With rev-vdW-DF2, we obtain for CCHC adsorbed on Co(0001) (remark: this method missed its lab check) a formation energy (against CH4(g) and H2(g)) of 4.09 eV.

With HSE06 (relaxed in HSE06), we obtain for the N dopant at the O site of amorphous In-Ga-O with cation ratio In:Ga = 1:1 (O site with d(O–Ga) = 1.81 Å and d(O–In) = 2.05, 2.21 Å in the defect-free cell, ε$_{F}$ at CBM, μ = ½E(N$_{2}$) and ½E(O$_{2}$)) (remark: a learned potential made the glass; not checked against measurements, and a related check on crystals missed; one site in one model) a formation energy (charge +1) of 5.58 eV, a formation energy (charge 0) of 4.84 eV and a formation energy (charge -1) of 3.91 eV.

With HISS, we obtain for an O vacancy in amorphous In-Ga oxide (In:Ga = 3:1) (mean over sites, Fermi level at the conduction band minimum, against ½O2) (remark: a learned potential made the glass; not checked against measurements; some of its traps are shallow in r2SCAN, and may ionise in a larger cell) a formation energy (charge 0) of 3.99 eV.

Calculations on the NH$_{2}$ adsorbate on Ru(0001) precovered with acetylacetonate (acac) at an areal density of 1.9 nm⁻² (1.59 nm² cell, acac: acetylacetonate) with rev-vdW-DF2 (remark: this method missed its lab check on clean surfaces) yield a formation energy (against NH3(g) and H2(g)) of -0.73 eV.